monoclinic Ba8RhAu2Cu [P2/m] by rMS-RPBEl → DOS within ~0.4 eV of EF 0.719 states/eV per atom
orthorhombic Ti3In [Cmcm] by DFT-r2SCAN → DOS within ~0.4 eV of EF 1.128 states/eV per atom
triclinic Ba8Zn3HgO12 [P1] by DFT-r2SCAN → enthalpy of formation -2.38 eV per atom
SrCo4O8 [R-3m] by PBEsol+DMFT → maximum long-time d-shell magnetic moment in the paramagnetic phase 0.657 Bohr magnetons, largest instantaneous d-shell magnetic moment 1.420 Bohr magnetons
tetragonal K2NiCl5 [I4mm] by optPBE-vdW → atomic volume 27.4 Å3/atom
orthorhombic Ti3Ru [Cmcm], (010) surface, 4.4 Å film by HSE12s → calculated bandgap 0.00 eV
TiPtPd2 [P4/mmm] by HISS (remark: doubtful: the average over energy may be far from the value at the Fermi level itself, and can even change the other way) → DOS within ~0.4 eV of EF 0.295 states/eV per atom
Co2AlSi2 [P-3m1], Sn substituting for Si, 1 in 18 by DFT-r2SCAN → DOS within ~0.4 eV of EF 0.329 states/eV per atom